Computed values

Calculations on orthorhombic Nb<sub>3</sub>Ru<sub>5</sub>Co<sub>4</sub> (Pmmm) with r2SCAN+rVV10 yield an average volume per atom of 13 Å^3/atom.
Calculations on tetragonal Sc<sub>5</sub>Co<sub>4</sub>Pb (P4/mmm) with mBEEF (remark: doubtful: it includes the strain energy of another functional's geometry) yield a formation energy of -0.4 eV/atom.
With PET-OMat-S (machine-learned potential), we obtain for Cd3N2 (R-3c) a C<sub>44</sub> of 28.91 GPa, a Hill-averaged Poisson ratio of 0.344, a polycrystalline longitudinal sound velocity of 4.254 km s⁻¹, a S-wave velocity of the polycrystalline material of 2.077 km s⁻¹ and a θ<sub>D</sub>^el of 274.3 K.
With vdW-DF3-opt2, we obtain for triclinic YAl<sub>5</sub>As<sub>5</sub>Se (P1) a calculated bandgap of 0.0 eV.